a shorted capacitor of polar (Pca21) Hf0.5Zr0.5O2 (111) between Ru(0001) electrodes (6 cation planes thick, ordered alloy, hcp Ru strained to fit the film, abrupt single-domain model, polarization counted from cubic fluorite, polarized from bottom to top, with one O vacancy in the outermost layer at the bottom interface, one per 45 Å², neutral cell, planes counted from the interface that the polarization points away from) was studied in r2SCAN+rVV10 (remark: not checked against measurements), where its out-of-plane polar cation–anion displacement δ_z in cation plane 1 equals 0.15 Å, its out-of-plane polar cation–anion displacement δ_z in cation plane 2 equals 0.18 Å, its out-of-plane polar cation–anion displacement δ_z in cation plane 3 equals 0.19 Å, its out-of-plane polar cation–anion displacement δ_z in cation plane 4 equals 0.19 Å, its out-of-plane polar cation–anion displacement δ_z in cation plane 5 equals 0.18 Å and its out-of-plane polar cation–anion displacement δ_z in cation plane 6 equals 0.23 Å.